Simulation summary

crystal & space group & case & measured & method & remark & result \\
\hline
Ba$_7$Bi$_3$O$_2$ & I4/mmm & (110) slab & - & r²SCAN+rVV10 & - & surface energy 0.54 J/m2 \\
CrZrTe4 & P2/m & - & - & r²SCAN+rVV10 & the magnetic order is undecided & largest atomic moment 3.03 μB; magnetisation 0.18 T; size of the spin polarisation at Fermi level 39 %; lead of parallel spins over the best other order 3 meV per magnetic atom \\
ScGa(BO$_3$)$_2$ & R$\bar{3}$ & - & - & Boltzmann equation in r²SCAN & - & share of the lattice thermal conductivity that is tunnelling between modes at 300 K by the Boltzmann equation in r2SCAN 2.40 %; ratio of the best direction's lattice thermal conductivity to the worst's at 300 K by the Boltzmann equation in r2SCAN 1.19; lattice thermal conductivity in r2SCAN at 300 K in the worst direction 12.8 W/(m K); mean width of the phonons, as a share of their frequency, at 300 K by the Boltzmann equation in r2SCAN 1.14 %; mean lattice thermal conductivity at 300 K by the Boltzmann equation in r2SCAN 14.39 W/(m K) \\
NiSn(BO$_3$)$_2$ & R$\bar{3}$ & - & - & r²SCAN+U & without scattering by spins & lattice thermal conductivity along a at 300 K by the Boltzmann equation in r2SCAN+U 18.33 W/(m K); lattice thermal conductivity along b at 300 K by the Boltzmann equation in r2SCAN+U 18.33 W/(m K); lattice thermal conductivity along c at 300 K by the Boltzmann equation in r2SCAN+U 14.60 W/(m K); lattice thermal conductivity in its best direction at 300 K by the Boltzmann equation in r2SCAN+U 18.33 W/(m K); mean lattice thermal conductivity with one isotope of each element at 300 K by the Boltzmann equation in r2SCAN+U 17.81 W/(m K) \\
beta-Sr$_2$SiO$_4$ & P2$_1$/c & - & Sr2SiO4 (phase not stated): density 4.5 g/cm³ & r2SCAN meta-GGA & - & density 4.54 g/cm³; energy above competing phases -59 meV/atom; cohesive energy 6.10 eV/atom \\
Sc$_5$OsZn$_4$ & P4/mmm & - & - & the bands' velocities (r²SCAN, with PBEsol's spin-orbit correction) & - & plasma energy in r2SCAN, with any correction for spin-orbit coupling 4.32 eV \\
MgAlH$_5$ & C222$_1$ & - & - & an optimally tuned hybrid & - & calculated band gap 5.70 eV \\
L12 YAl$_3$ & - & - & - & r²SCAN, Reuss's bound at 300 K & - & Reuss bulk modulus at 300 K by r2SCAN 77.5 GPa \\
ZrTa3C4 & I4/mmm & - & - & r2SCAN meta-GGA & - & net moment 0.00 μB/atom \\
ordered HgSe$_{0.25}$S$_{0.75}$ & P3$_2$21 & - & - & r²SCAN+rVV10 & - & net moment 0.00 μB/atom \\
Ba$_3$Au$_4$Sn$_4$ & Immm & (001) slab & - & DFT (PBEsol) & - & surface energy 0.64 J/m2 \\
BaB6 & Pm-3m & (211) surface & - & r2SCAN meta-GGA & - & surface energy 2.22 J/m2 \\
Fe3Rh5 & Cmmm & - & - & r²SCAN+DMFT at 600 K with a fixed double counting, paramagnetic, with an assumed rate for phonons & - & resistivity at 600 K by DMFT 58 μΩ cm; Seebeck coefficient at 600 K by DMFT 0.2 μV/K \\
FeCo$_5$ & Cmmm & - & - & r2SCAN meta-GGA & - & ratio of the second-greatest to the greatest of the three principal plasma energies 0.99; share of sunlight that a flat surface absorbs 31 %; transmittance of daylight through a film 10 nm thick 20 %; plasmonic quality −ε1/ε2 at 633 nm 0.34; reflectance at 633 nm 63 %; contrast of the reflectance between polarisations at 633 nm 2 points \\
Co$_2$P$_5$O$_{15}$ & P2/c & - & - & r²SCAN+U & - & volume 12.1 Å³/atom \\
Y2NiIn8 & P4/mmm & - & - & r2SCAN meta-GGA & - & net moment 0.00 μB/atom \\